## InGaZnO4 [P2/m], Se on O's site, Ga and Zn ordered in rows, charge +3, spin 1/2, on the O site with 1 Ga and 3 In at a mean 2.15 Å, about C1 symmetry, nucleus: In with 6 O at 2.15 to 2.27 Å, 3.2 Å from the atom with the most spin
HSE06 hybrid DFT results
remark: this charge is never the stable one
quadrupolar coupling constant CQ of ¹¹⁵In: 196 MHz
electric field gradient asymmetry parameter: 0.37
net unpaired spin inside the atomic Voronoi polyhedron: -0.003 electrons
atomic s spin population ρs (PAW sphere): -0.002 electrons
atomic p spin population ρp (PAW sphere): -0.002 electrons

## cubic In2O3, Co_In center, charge +1, spin 1/2, on the In site with 6 O at a mean 2.18 Å, about S6 symmetry, nucleus: In with 6 O at 2.12 to 2.27 Å, 3.3 Å from the atom with the most spin, mean of 6 alike
PBEsol on HSE06 geometries results
quadrupolar coupling constant CQ of ¹¹⁵In: 147 MHz
net unpaired spin inside the atomic Voronoi polyhedron: 0.001 electrons